DFT results

Compound & Space group & Theory & Tuned share of exact exchange at short range [%] & Spread of the Wannier function that it's tuned on [Å²] \\
\hline
Ta$_{2}$O$_{5}$ & Pnma & an optimally tuned hybrid (PBE-based) & 24.9 & 1.15 \\
orthorhombic Bi$_{2}$SiO$_{5}$ & Cmc2$_{1}$ & an optimally tuned hybrid (PBE-based) & 28.7 & 1.05 \\
AgZn2AlTe4 & I-42m & an optimally tuned hybrid (PBE-based) & 34.5 & 3.35 \\
Zn$_{2}$Si$_{2}$As$_{3}$P & C2 & an optimally tuned hybrid (PBE-based) & 26.0 & 3.32 \\
Al$_{2}$ZnO$_{4}$ spinel & - & an optimally tuned hybrid (PBE-based) & 33.9 & 0.84 \\